Computed values

- SiO$_2$(101) (α-cristobalite, single SiOH: 4.9 nm⁻²), C atom (bonded to 3 H and C; 1.4 Å above the adsorbate-free surface's top heavy atom) of intact adsorbed AlEt2Cl, surface coverage 0.61 nm⁻²: r2SCAN ΔSCF on r2SCAN+rVV10 geometries (remark: not checked against measurements) core-level C 1s binding-energy shift (relative to C bonded to 3 H and C in gaseous AlEt2Cl, a mean over 2 such atoms) -0.72 eV, initial-state part of the C 1s shift (relative to C bonded to 3 H and C in gaseous AlEt2Cl, a mean over 2 such atoms) 0.01 eV, final-state (screening) part of the C 1s shift (relative to C bonded to 3 H and C in gaseous AlEt2Cl, a mean over 2 such atoms) -0.73 eV
- β-Si$_3$N$_4$ (0001) facet functionalized with NH$_2$ at 6.0/nm² and NH at 6.0/nm², C atom (in a molecule with no bond to the surface; bonded to 3 H and C; one of 3 alike) of intact adsorbed tBuCOOH, surface coverage 0.67 nm⁻²: r2SCAN ΔSCF on r2SCAN+rVV10 geometries (remark: not checked against measurements) core-level C 1s binding-energy shift (relative to C bonded to 3 H and C in gaseous tBuCOOH, a mean over 3 such atoms) -1.75 eV, initial-state part of the C 1s shift (relative to C bonded to 3 H and C in gaseous tBuCOOH, a mean over 3 such atoms) -0.79 eV, final-state (screening) part of the C 1s shift (relative to C bonded to 3 H and C in gaseous tBuCOOH, a mean over 3 such atoms) -0.96 eV